DFT results

With GGA-PBEsol, we obtain for a 2D sheet of GaInO2 a mean 2D Young's modulus of 92.02 N/m.

With PET-MAD-S 1.6 (machine-learned potential), we obtain for a 2D sheet of Al2TeSe a mean 2D Young's modulus of 63.06 N/m.

Calculations on a 2D sheet of lead diiodide with GGA-PBEsol yield a mean 2D Young's modulus of 13.37 N/m.

Calculations on a 2D sheet of platinum(IV) sulfide with GGA-PBEsol yield a mean 2D Young's modulus of 82.47 N/m.

With DFT-LDA, we obtain for a 2D sheet of molybdenum(IV) selenide a mean 2D Young's modulus of 118.4 N/m.

Calculations on a 2D sheet of GaInTe2 with GGA-PBE yield a mean 2D Young's modulus of 44.54 N/m.

With GGA-PBEsol, we obtain for a sheet of ScSnSbSe4 a mean 2D Young's modulus of 86.68 N/m.

Calculations on a 2D sheet of GeSSe with PET-OMat-S (machine-learned potential) yield a mean 2D Young's modulus of 56.75 N/m.

With PET-OMat-S (machine-learned potential), we obtain for a 2D sheet of BiSbTe3 a mean 2D Young's modulus of 45.22 N/m.

With MACE-MPA-0 (machine-learned potential), we obtain for a 2D sheet of Re2S3Se a mean 2D Young's modulus of 126.0 N/m.

With WC, we obtain for a sheet of Tl2Se a mean 2D Young's modulus of 10.03 N/m.

With PET-OMAD-S (machine-learned potential), we obtain for a 2D sheet of BiSbS3 a mean 2D Young's modulus of 54.05 N/m.

Calculations on a sheet of CdF2 with PBEsol+D3 yield a mean 2D Young's modulus of 45.12 N/m.

Calculations on a sheet of WSSe with PET-MAD-S 1.6 (machine-learned potential) yield a mean 2D Young's modulus of 126.5 N/m.

With DFT-LDA, we obtain for a sheet of HfSe2 a mean 2D Young's modulus of 71.51 N/m.

With GGA-PBE, we obtain for a 2D sheet of aluminium nitride a mean 2D Young's modulus of 114.3 N/m.

Calculations on a sheet of Bi2OSe2 with PET-MAD-S 1.6+D3(BJ) (machine-learned potential) yield a mean 2D Young's modulus of 158.5 N/m.

Calculations on a 2D sheet of bismuth triselenide with MACE-MPA-0+D3(BJ) (machine-learned potential) yield a mean 2D Young's modulus of 47.28 N/m.

With GGA-PBE, we obtain for a 2D sheet of Sc4SeS5 a mean 2D Young's modulus of 37.11 N/m.

With GGA-PBEsol, we obtain for a 2D sheet of palladium disulfide a mean 2D Young's modulus of 64.73 N/m.

Calculations on a sheet of GaS with GGA-PBEsol yield a mean 2D Young's modulus of 82.92 N/m.

With GGA-PBE, we obtain for a 2D sheet of HfSSe a mean 2D Young's modulus of 71.53 N/m.

With revPBE, we obtain for a 2D sheet of platinum(IV) selenide a mean 2D Young's modulus of 60.35 N/m.

With Stillinger-Weber (force field), we obtain for a sheet of WS2 a mean 2D Young's modulus of 123.2 N/m.